First-principles data

Formula; System; Method; Remark; Result
amorphous SiO₂ with 4.1 OH groups/nm²; "Si atom (in C3H8ClOSi; bonded to O, C and Cl, and to O of the surface) of the adsorbed product of the step O-Si(nPr)Cl2* + H2O → O-Si(nPr)Cl(OH)* + HCl (earlier: Si(nPr)Cl3 binds at O-H and loses Cl as HCl), at a coverage of 0.69/nm²"; r2SCAN on r2SCAN+rVV10 geometries; "one small patch, and a learned potential made the glass; the surface is metastable, as it has a lower form; the product may have lower forms"; "net Bader charge of the silicon atom in the ground state 3.02 e; Bader charge of Si with the core hole (hole charge included) 2.67 e; change in adsorbate Bader electron population from the ground state to the core-hole state (overestimates electron transfer) 0.22"
Cu(111) bearing 1.1 terrace Cl per nm²; etch step *Cu + *Cl → CuCl(g) (the Cu is an adatom, and takes Cl from the terrace), 0.88 nm² supercell; RPBE//r2SCAN+rVV10; not checked against measurements; "ΔE_rxn (to separated products) 1.44 eV; energy change of the surface reaction up to the adsorbed products, without desorption -0.18 eV; E_des of the gaseous product 1.62 eV"
SrTiO₃ with the perovskite structure; pseudomorphic (111) film on SrRuO₃, Cc symmetry; HSE06 on r2SCAN+rVV10 geometries; not checked against measurements; calculated band-gap energy 3.53 eV
amorphous InGaZnO4 of low density (5.24 g/cm³); "O atom (bonded to 1 Ga and 3 Zn; 3.36 Å from the defect) at an O vacancy (charge 0; the missing O was bonded to 1 In, 1 Ga and 1 Zn; nearest metals Zn at 1.7 Å, In at 1.7 Å, Ga at 2.8 Å, In at 3.1 Å and Ga at 3.3 Å)"; r2SCAN; "such values missed their lab check; a learned potential made the glass"; "¹⁷O C_Q 1.00 MHz; asymmetry parameter η of the electric field gradient tensor 0.85"
clean monoclinic ZrO₂(1̄11) surface; "Si atom (in C3H9Si; bonded to 3 C, and to O of the surface) of reacted SiMe3(NHSiMe3) (split into C3H9Si (on O) and C3H10NSi (on Zr)), at a coverage of 0.75/nm²"; PBEsol ΔSCF on r2SCAN+rVV10 geometries; "its lab check passed, but had no case like this; other products may be lower"; Si 2p3/2 BE (vs. E_vac of the adsorbate-free surface, one-point calibration to experiment) 105.79 eV
hcp Ru (101̄3)[12̄10] symmetrical tilt grain boundary containing B; interstitial impurity, 4.5 impurity atoms per nm²; LAK + Landauer transport; "the same calculation in r2SCAN missed its lab check on pure metals' clean boundaries; may not be converged"; "additional specific resistance due to the solute 0.055 fΩ m²; ASR (area-specific resistance) 0.374 fΩ m²; R̄ 39.7 %; area-normalized Landauer conductance 1.063 ×10¹⁵ S/m²"
4H-silicon carbide; v_C-P_C complex, 4H polytype, charge -1, on the C site with 4 Si at 1.88 to 1.90 Å, atom: C with 4 Si at 1.84 to 2.29 Å, 3.0 Å from the defect; r2SCAN; -; "net Bader charge on C in the ground state -2.58 e; change in C Bader charge relative to the perfect crystal 0.15 e"
HF on C-type (bixbyite) Y₂O₃(111) after fluorination to 9.3 F per square nanometre; non-dissociative adsorption, θ = 0.52 nm⁻²; rev-vdW-DF2//r2SCAN+rVV10; "not checked against measurements; one of several forms of this termination; at best metastable, as a reacted form is lower in r2SCAN+rVV10"; adsorption energy (negative if bound) -0.76 eV
the reaction SiH2Cl2* → SiH2Cl* + Cl* on Si-terminated Mo5Si3(110); -; rev-vdW-DF2; it probably has a faster way to split; "Cl-Si separation at the saddle point for the dissociating bond 2.88 angstrom; ν_imag of the transition state (magnitude, slab frozen) 154 cm⁻¹; net charge on the adsorbate at the saddle point (Bader partitioning) -0.79 e; ZPE(TS) − ZPE(reactant state) -0.03 eV"
gas-phase dissociative electron attachment e⁻ + CH2=CMeCOOMe → CH3C(CH2)C(O)OCH2 + H⁻; parent molecule: methyl methacrylate; PBE0-D3(BJ)//ωB97X-D3(BJ); "not checked against measurements; a structure keeps a stray imaginary mode"; minimum energy thermochemically required for the reaction at 0 K 3.43 eV
Ga₂O₃ in the amorphous phase; "O atom (neighbours Ga at 1.89 Å (which has 4 O), Ga at 1.89 Å (4 O), Ga at 1.90 Å (3 O); 2.52 Å from the defect) at an O vacancy holding one H (charge 0; as H on metal; the missing O was bonded to 3 Ga; nearest metals Ga at 1.7 Å, Ga at 1.9 Å, Ga at 2.5 Å, Ga at 3.3 Å and Ga at 3.3 Å)"; HSE06 on r2SCAN geometries; "a learned potential made the glass; this form is never the stable one in HSE06"; "s-like net spin within the atom's PAW radius 0.007 electrons; atomic p spin population (PAW sphere) 0.043 electrons"
SiMe3(OH) adsorbed on bare Mo(110); coverage 0.89 per nm², intact; r2SCAN+rVV10; this method missed its lab check; adsorption energy (negative if bound) -1.16 eV